Calculated properties

Compound  System  Theory  Remark  Result
the reaction CH3CNHCH2* → CH3CNHCH* + H* on Ru(0001)  -  optB88-vdW//rev-vdW-DF2  not checked against measurements  ΔE of reaction with adsorbates at infinite separation -0.22 eV
reaction Mo(PhEt)* + O* → Mo* + cyclo[C(CH2CH3)(O)CHCHCHCHCH]* on Mo(110)  PhEt: ethylbenzene  rev-vdW-DF2  this method puts whole depositions too far uphill  ΔE of reaction with adsorbates at infinite separation 1.83 eV
amorphous SiO2 with 1.4 free OH per nm²  etch step (*O)3Si(OH) + H2O(g) → (*O)2Si(OH)2 + *OH (H2O breaking the Si-O back bond), at the Si that starts bonded to O at 1.62, O at 1.64, O at 1.64 and O at 1.66 Å, whose 1.66 Å bond breaks, 1.45 nm² cell  HSE06-D3(BJ)//r²SCAN+rVV10  not checked against measurements; one patch of a glass that a learned potential made; one site of one small amorphous model; other bonds change too; the surface is metastable, as it has a lower form  relative energy of the product (separated reactants = 0) -1.92 eV